Computed values

## GeS₂ in non-crystalline form, one HF molecule, at one cell's bottleneck, centred 2.37 Å from the nearest atom of the undisturbed glass, closest contact H to S 2.02 Å
r2SCAN+rVV10 results
remark: not checked against measurements; a learned potential made the glass
permeation barrier (highest point on the lowest-barrier path through the glass, relative to the free gas): -0.11 eV
migration barrier from the lowest-energy site to the highest saddle point on the most favorable path through the glass: 0.38 eV
zero-point energy correction to the permeation barrier: 0.05 eV